Compound; Symmetry; System; Functional; E_vac − E_CBM [eV]
Cd3S2Te(11-20); P3m1, no. 156; 6.4 Å thick; vdW-DF-cx; 3.90